a mean-field microkinetic model on rev-vdW-DF2 (worse than guessing on published processes) run on thermal ALD of NiSi on Ni/Si-terminated NiSi(010) (axes b < a < c) from Ni(acac)2, then SiH4, then H2, doses: 10 Pa for 2 s then 100 Pa for 10 s then 100 Pa for 10 s, with 5 s purges, acac: acetylacetonate (remark: this model missed its lab check; the precursor already loosens a ligand as it lands; the model has no sink for the precursor's carbon, so any that stays limits growth; saturation is unsure, as dense layers rebuild the surface; by-products leave only because the model's crowding weakens their binding; self-limited growth, off the film's composition, with solid SiO2 favoured) finished: net Ni loading per cycle at T = 400 °C = 0.18 atoms/nm², net Si loading per cycle at T = 400 °C = 0.36 atoms/nm²